Simulation summary

We ran r2SCAN+rVV10 on LaY2Pd9 (P4/mmm) and found that its near-Fermi-level density of states (DOS, window half-width ≈ 0.4 eV) is 0.406 states/eV per atom.

When a neutral boron vacancy (site 3 of 3) in AlB2P3 (Pmm2) (48-site supercell, all Δμ = 0 relative to the elemental phases) is calculated with GGA-PBEsol, the formation energy is 1.92 eV.